{"compound": "H interstitial at the coincidence-site interface between Si-terminated NiSi2(111) and Ta-terminated WC-type TaN(0001)", "system": "one solute atom per 0.88 nm², matched at 7:12 surface cells, rotated by 10.9°, TaN strained by -1% and -1%", "method": "RPBE", "remark": "not checked against measurements; an idealized interface, with no sites tried inside the TaN", "segregation energy from an interstitial site in bulk NiSi2 (negative if bound) (most stable site) [eV]": -1.75}
{"compound": "interstitial C atom at the Σ5 (210)[001] symmetric tilt boundary of fluorite-structured NiSi2", "system": "one solute atom per 1.30 nm²", "method": "r²SCAN", "remark": "not checked against measurements", "segregation energy from an interstitial site in bulk NiSi2 (negative if bound) (most stable site) [eV]": -2.89}